Simulation summary

Formula & Case & Functional & Remark & Result \\
\hline
amorphous Ga-Zn-O with Ga:Zn = 2:1 & Ga atom (neighbours O at 1.82, 1.85, 1.85 and 1.87 Å; nearest metal Ga at 3.03 Å; 2.55 Å from the defect) at interstitial H (charge 0; as H on metal; nearest metals Zn at 1.7 Å, Ga at 1.9 Å, Ga at 2.6 Å, Zn at 2.8 Å and Ga at 3.4 Å) & HSE06 on r²SCAN geometries & a learned potential made the glass; the structure isn't a minimum in HSE06; this form is never the stable one in HSE06 & local s spin magnetization inside the PAW sphere -0.002 electrons; l = 1 projected spin population in the atom's PAW augmentation sphere -0.003 electrons; d component of the site-projected spin magnetisation (PAW sphere) -0.001 electrons \\
amorphous In-Ga-Zn oxide (In:Ga:Zn = 1:3:2) & Zn atom (neighbours O at 1.92, 1.92 and 1.97 Å; H at 1.80 and 1.92 Å; nearest metal Zn at 2.94 Å; 1.8 Å from the defect) at an O vacancy holding two H (charge +1; as two H on metals; the missing O was bonded to 1 In, 1 Ga and 2 Zn; nearest metals Ga at 1.7 Å, Zn at 1.9 Å, Zn at 2.3 Å, In at 2.8 Å and Zn at 3.5 Å) & LAK on r²SCAN geometries & a learned potential made the glass; this form is never the stable one in HSE06 & local s spin magnetization inside the PAW sphere -0.004 electrons; l = 1 projected spin population in the atom's PAW augmentation sphere 0.011 electrons; d component of the site-projected spin magnetisation (PAW sphere) 0.049 electrons \\
amorphous Ga-Zn oxide (Ga:Zn = 5:1) & Ga atom (neighbours O at 1.81, 1.84, 1.85 and 1.86 Å; nearest metal Ga at 2.82 Å; 2.36 Å from the defect) at an O vacancy holding two H (charge +1; as two H on metals; the missing O was bonded to 2 Ga and 2 Zn; nearest metals Ga at 2.0 Å, Zn at 2.0 Å, Zn at 2.3 Å, Ga at 2.4 Å and Ga at 3.3 Å) & HSE06 on r²SCAN geometries & a learned potential made the glass; this form is never the stable one in HSE06 & local s spin magnetization inside the PAW sphere -0.001 electrons; l = 1 projected spin population in the atom's PAW augmentation sphere -0.001 electrons; d component of the site-projected spin magnetisation (PAW sphere) 0.002 electrons \\
amorphous In-Ga-Zn-O (In:Ga:Zn = 1:3:6) & Zn atom (neighbours O at 1.92, 1.96 and 1.96 Å; nearest metal Zn at 3.02 Å; 1.78 Å from the defect) at an O vacancy (charge +1; the missing O was bonded to 1 Ga and 3 Zn; nearest metals Zn at 1.8 Å, Ga at 1.8 Å, Zn at 2.4 Å, Zn at 2.7 Å and Zn at 3.3 Å) & LAK on r²SCAN geometries & a learned potential made the glass; this form is never the stable one in HSE06 & local s spin magnetization inside the PAW sphere 0.017 electrons; l = 1 projected spin population in the atom's PAW augmentation sphere 0.028 electrons; d component of the site-projected spin magnetisation (PAW sphere) 0.014 electrons \\
low-density amorphous InGaZnO$_{4}$ (5.24 g/cm³) & In atom (neighbours O at 2.10, 2.15, 2.18, 2.27 and 2.33 Å; nearest metal Ga at 2.92 Å; 2.03 Å from the defect) at an O vacancy (charge +1; the missing O was bonded to 2 In and 1 Zn; nearest metals In at 2.0 Å, In at 2.0 Å, Zn at 2.2 Å, Zn at 3.1 Å and Ga at 3.1 Å) & r2SCAN meta-GGA & a learned potential made the glass; this form is never the stable one in HSE06 & local s spin magnetization inside the PAW sphere 0.032 electrons; l = 1 projected spin population in the atom's PAW augmentation sphere 0.028 electrons; d component of the site-projected spin magnetisation (PAW sphere) 0.006 electrons \\
amorphous Ga-Zn oxide (Ga:Zn = 1:2) & Ga atom (neighbours O at 1.87, 1.96, 2.00 and 2.21 Å; nearest metal Zn at 2.86 Å; 1.7 Å from the defect) with the most spin in its sphere at an O vacancy (charge +1; the missing O was bonded to 1 Ga and 2 Zn; nearest metals Ga at 1.7 Å, Zn at 1.9 Å, Zn at 2.3 Å, Ga at 3.0 Å and Ga at 3.5 Å) & LAK on r²SCAN geometries & a learned potential made the glass; this form is never the stable one in HSE06 & local s spin magnetization inside the PAW sphere 0.104 electrons; l = 1 projected spin population in the atom's PAW augmentation sphere 0.078 electrons; d component of the site-projected spin magnetisation (PAW sphere) 0.004 electrons \\
amorphous Ga-Zn-O with Ga:Zn = 1:1 & Zn atom (neighbours O at 1.96, 1.97, 1.98 and 2.01 Å; nearest metal Zn at 2.75 Å; 4.77 Å from the defect) at an O vacancy (charge +1; the missing O was bonded to 2 Ga and 2 Zn; nearest metals Ga at 1.8 Å, Ga at 1.8 Å, Zn at 2.3 Å, Zn at 2.4 Å and Zn at 3.5 Å) & r2SCAN meta-GGA & a learned potential made the glass; this form is never the stable one in HSE06 & local s spin magnetization inside the PAW sphere 0.003 electrons; l = 1 projected spin population in the atom's PAW augmentation sphere 0.002 electrons; d component of the site-projected spin magnetisation (PAW sphere) 0.001 electrons \\
amorphous In-Ga-Zn-O (In:Ga:Zn = 1:1:2) & O atom (neighbours Ga at 1.85 Å (which has 4 O), Zn at 1.89 Å (4 O), In at 2.10 Å (4 O); 3.13 Å from the defect) at an O vacancy (charge +1; the missing O was bonded to 1 In, 1 Ga and 1 Zn; nearest metals Ga at 1.6 Å, In at 2.0 Å, Zn at 2.4 Å, Zn at 3.2 Å and Zn at 3.3 Å) & r2SCAN meta-GGA & a learned potential made the glass; this form is never the stable one in HSE06 & local s spin magnetization inside the PAW sphere 0.005 electrons; l = 1 projected spin population in the atom's PAW augmentation sphere 0.046 electrons \\
amorphous In-Ga-Zn-O (In:Ga:Zn = 2:1:3) & O atom (neighbours Ga at 1.81 Å (which has 3 O), Ga at 1.83 Å (4 O), In at 2.18 Å (6 O); 3.02 Å from the defect) at an O vacancy (charge +1; the missing O was bonded to 1 Ga and 3 Zn; nearest metals Ga at 1.8 Å, Zn at 1.9 Å, Zn at 2.4 Å, Zn at 2.4 Å and Zn at 3.3 Å) & LAK on r²SCAN geometries & a learned potential made the glass; it may ionize in a larger cell; this form is never the stable one in HSE06 & local s spin magnetization inside the PAW sphere 0.003 electrons; l = 1 projected spin population in the atom's PAW augmentation sphere 0.050 electrons \\
amorphous In-Ga oxide (In:Ga = 3:1) & In atom (neighbours O at 2.11, 2.12, 2.14, 2.19 and 2.20 Å; nearest metal Ga at 2.91 Å; 2.12 Å from the defect) at an O vacancy (charge +1; the missing O was bonded to 1 In and 2 Ga; nearest metals Ga at 1.7 Å, In at 2.1 Å, Ga at 2.1 Å, Ga at 3.2 Å and In at 3.2 Å) & r2SCAN meta-GGA & a learned potential made the glass; this form is never the stable one in HSE06 & local s spin magnetization inside the PAW sphere 0.016 electrons; l = 1 projected spin population in the atom's PAW augmentation sphere 0.027 electrons; d component of the site-projected spin magnetisation (PAW sphere) 0.018 electrons \\
amorphous In-Ga-Zn-O (In:Ga:Zn = 2:3:1) & In atom (neighbours O at 2.08, 2.16, 2.20, 2.28 and 2.31 Å; nearest metal Ga at 3.01 Å; 2.01 Å from the defect) at an O vacancy (charge +1; the missing O was bonded to 2 In and 2 Ga; nearest metals Ga at 1.9 Å, In at 2.0 Å, In at 2.6 Å, Ga at 2.7 Å and Zn at 3.0 Å) & LAK on r²SCAN geometries & a learned potential made the glass; this form is never the stable one in HSE06 & local s spin magnetization inside the PAW sphere 0.046 electrons; l = 1 projected spin population in the atom's PAW augmentation sphere 0.047 electrons; d component of the site-projected spin magnetisation (PAW sphere) 0.009 electrons \\
amorphous Ga-Zn-O with Ga:Zn = 1:5 & Ga atom (neighbours O at 1.78, 1.89, 1.89 and 1.90 Å; nearest metal Zn at 2.79 Å; 4.5 Å from the defect) at an O vacancy holding one H (charge 0; as H on metal; the missing O was bonded to 5 Zn; nearest metals Zn at 2.0 Å, Zn at 2.2 Å, Zn at 2.2 Å, Zn at 2.4 Å and Zn at 2.4 Å) & HSE06 on r²SCAN geometries & a learned potential made the glass; it may ionize in a larger cell; this form is never the stable one in HSE06 & local s spin magnetization inside the PAW sphere 0.007 electrons; l = 1 projected spin population in the atom's PAW augmentation sphere 0.007 electrons; d component of the site-projected spin magnetisation (PAW sphere) 0.000 electrons \\
amorphous In-Ga-Zn-O (In:Ga:Zn = 5:1:6) & O atom (neighbours Zn at 2.05 Å (which has 4 O), Zn at 2.06 Å (4 O), In at 2.22 Å (5 O), In at 2.28 Å (5 O); H at 2.14 Å; 2.14 Å from the defect) at interstitial H (charge 0; as H on metal; nearest metals Zn at 1.8 Å, Zn at 1.9 Å, In at 2.1 Å, Zn at 2.1 Å and In at 3.2 Å) & HSE06 on r²SCAN geometries & a learned potential made the glass; the structure isn't a minimum in HSE06; this form is never the stable one in HSE06 & local s spin magnetization inside the PAW sphere 0.008 electrons; l = 1 projected spin population in the atom's PAW augmentation sphere 0.176 electrons \\
amorphous In-Ga-Zn-O (In:Ga:Zn = 2:1:2) & In atom (neighbours O at 2.14, 2.14, 2.15, 2.16 and 2.18 Å; nearest metal Zn at 2.93 Å; 4.56 Å from the defect) at an O vacancy (charge +1; the missing O was bonded to 2 In and 1 Zn; nearest metals In at 2.0 Å, In at 2.1 Å, Zn at 2.3 Å, Zn at 2.9 Å and Ga at 3.6 Å) & r2SCAN meta-GGA & a learned potential made the glass; it may ionize in a larger cell; this form is never the stable one in HSE06 & local s spin magnetization inside the PAW sphere 0.004 electrons; l = 1 projected spin population in the atom's PAW augmentation sphere 0.000 electrons; d component of the site-projected spin magnetisation (PAW sphere) 0.000 electrons \\
amorphous In-Ga-O with In:Ga = 2:1 & O atom (neighbours Ga at 1.82 Å (which has 3 O), In at 2.12 Å (5 O), In at 2.21 Å (6 O); 3.5 Å from the defect) at an O vacancy (charge +1; the missing O was bonded to 1 In and 2 Ga; nearest metals Ga at 2.1 Å, Ga at 2.5 Å, In at 2.6 Å, In at 3.3 Å and Ga at 3.3 Å) & LAK on r²SCAN geometries & a learned potential made the glass; it may ionize in a larger cell; this form is never the stable one in HSE06 & local s spin magnetization inside the PAW sphere 0.003 electrons; l = 1 projected spin population in the atom's PAW augmentation sphere 0.041 electrons \\
amorphous In-Ga-Zn-O (In:Ga:Zn = 1:4:1) & Ga atom (neighbours O at 1.83, 1.84 and 1.86 Å; nearest metal Zn at 2.81 Å; 1.77 Å from the defect) with the most spin in its sphere at an O vacancy (charge +1; the missing O was bonded to 2 Ga and 1 Zn; nearest metals Zn at 1.8 Å, Ga at 1.8 Å, Ga at 2.3 Å, Zn at 3.5 Å and In at 3.6 Å) & HSE06 on r²SCAN geometries & a learned potential made the glass; this form is never the stable one in HSE06 & local s spin magnetization inside the PAW sphere 0.097 electrons; l = 1 projected spin population in the atom's PAW augmentation sphere 0.115 electrons; d component of the site-projected spin magnetisation (PAW sphere) 0.013 electrons \\
amorphous In-Ga-Zn oxide (In:Ga:Zn = 3:1:2) & In atom (neighbours O at 2.07, 2.14, 2.28 and 2.29 Å; nearest metal In at 2.98 Å; 1.96 Å from the defect) with the most spin in its sphere at an O vacancy (charge +1; the missing O was bonded to 3 In and 1 Ga; nearest metals In at 2.0 Å, In at 2.2 Å, In at 2.3 Å, Ga at 2.9 Å and Zn at 3.2 Å) & LAK on r²SCAN geometries & a learned potential made the glass; this form is never the stable one in HSE06 & local s spin magnetization inside the PAW sphere 0.089 electrons; l = 1 projected spin population in the atom's PAW augmentation sphere 0.072 electrons; d component of the site-projected spin magnetisation (PAW sphere) 0.002 electrons \\
amorphous In-Ga-Zn-O (In:Ga:Zn = 1:1:4) & In atom (neighbours O at 2.08, 2.14, 2.14, 2.15 and 2.21 Å; nearest metal Zn at 3.12 Å; 4.02 Å from the defect) at an O vacancy (charge +1; the missing O was bonded to 1 Ga and 3 Zn; nearest metals Ga at 1.7 Å, Zn at 1.7 Å, Zn at 2.2 Å, Zn at 2.6 Å and Zn at 2.9 Å) & r2SCAN meta-GGA & a learned potential made the glass; this form is never the stable one in HSE06 & local s spin magnetization inside the PAW sphere -0.001 electrons; l = 1 projected spin population in the atom's PAW augmentation sphere -0.001 electrons; d component of the site-projected spin magnetisation (PAW sphere) 0.001 electrons \\
amorphous In-Ga-Zn-O (In:Ga:Zn = 2:1:1) & In atom (neighbours O at 2.09, 2.14, 2.16, 2.17, 2.25 and 2.30 Å; nearest metal Zn at 2.91 Å; 4.92 Å from the defect) at an O vacancy (charge +1; the missing O was bonded to 2 In and 1 Ga; nearest metals In at 2.0 Å, In at 2.1 Å, Ga at 2.8 Å, Zn at 3.7 Å and Ga at 3.8 Å) & LAK on r²SCAN geometries & a learned potential made the glass; this form is never the stable one in HSE06 & local s spin magnetization inside the PAW sphere 0.001 electrons; l = 1 projected spin population in the atom's PAW augmentation sphere 0.000 electrons; d component of the site-projected spin magnetisation (PAW sphere) 0.000 electrons \\
amorphous In-Zn-O with In:Zn = 1:5 & Zn atom (neighbours O at 1.97, 1.99 and 2.01 Å; H at 1.67 Å; nearest metal Zn at 3.00 Å; 1.67 Å from the defect) at interstitial H (charge 0; as H on metal; nearest metals Zn at 1.7 Å, Zn at 1.7 Å, In at 2.8 Å, Zn at 3.0 Å and In at 3.0 Å) & LAK on r²SCAN geometries & a learned potential made the glass; the structure isn't a minimum in HSE06; this form is never the stable one in HSE06 & local s spin magnetization inside the PAW sphere -0.004 electrons; l = 1 projected spin population in the atom's PAW augmentation sphere 0.006 electrons; d component of the site-projected spin magnetisation (PAW sphere) 0.024 electrons \\
amorphous In-Ga-Zn-O (In:Ga:Zn = 3:2:1) & In atom (neighbours O at 2.10, 2.16, 2.17, 2.19 and 2.22 Å; nearest metal Zn at 2.94 Å; 4.79 Å from the defect) at an O vacancy (charge +1; the missing O was bonded to 3 In and 1 Ga; nearest metals In at 1.6 Å, Ga at 2.0 Å, In at 2.5 Å, In at 2.7 Å and Zn at 3.3 Å) & HSE06 on r²SCAN geometries & a learned potential made the glass; it may ionize in a larger cell; this form is never the stable one in HSE06 & local s spin magnetization inside the PAW sphere 0.010 electrons; l = 1 projected spin population in the atom's PAW augmentation sphere 0.001 electrons; d component of the site-projected spin magnetisation (PAW sphere) 0.000 electrons \\
amorphous In-Ga-Zn-O (In:Ga:Zn = 5:1:3) & In atom (neighbours O at 2.12, 2.13, 2.16, 2.18, 2.23 and 2.39 Å; nearest metal In at 3.08 Å; 4.46 Å from the defect) at an O vacancy (charge +1; the missing O was bonded to 3 In and 1 Zn; nearest metals In at 1.9 Å, In at 2.1 Å, In at 2.7 Å, Zn at 2.7 Å and In at 3.6 Å) & HSE06 on r²SCAN geometries & a learned potential made the glass; it may ionize in a larger cell; this form is never the stable one in HSE06 & local s spin magnetization inside the PAW sphere 0.002 electrons; l = 1 projected spin population in the atom's PAW augmentation sphere 0.001 electrons; d component of the site-projected spin magnetisation (PAW sphere) 0.001 electrons \\
amorphous In-Zn oxide (In:Zn = 5:1) & In atom (neighbours O at 2.12, 2.18, 2.22, 2.25 and 2.30 Å; nearest metal Zn at 2.88 Å; 1.95 Å from the defect) with the most spin in its sphere at an O vacancy (charge +1; the missing O was bonded to 1 In and 2 Zn; nearest metals Zn at 1.8 Å, In at 2.0 Å, Zn at 2.3 Å, In at 3.1 Å and In at 3.6 Å) & LAK on r²SCAN geometries & a learned potential made the glass; it may ionize in a larger cell; this form is never the stable one in HSE06 & local s spin magnetization inside the PAW sphere 0.075 electrons; l = 1 projected spin population in the atom's PAW augmentation sphere 0.069 electrons; d component of the site-projected spin magnetisation (PAW sphere) 0.008 electrons \\
amorphous In-Zn oxide (In:Zn = 2:1) & O atom (neighbours In at 2.07 Å (which has 5 O), In at 2.07 Å (4 O), In at 2.25 Å (5 O); 2.17 Å from the defect) at an O vacancy holding one H (charge 0; as H on metal; the missing O was bonded to 4 In; nearest metals In at 2.0 Å, In at 2.2 Å, In at 2.2 Å, In at 2.7 Å and Zn at 3.6 Å) & r2SCAN meta-GGA & a learned potential made the glass; it may ionize in a larger cell; this form is never the stable one in HSE06 & local s spin magnetization inside the PAW sphere 0.007 electrons; l = 1 projected spin population in the atom's PAW augmentation sphere 0.072 electrons \\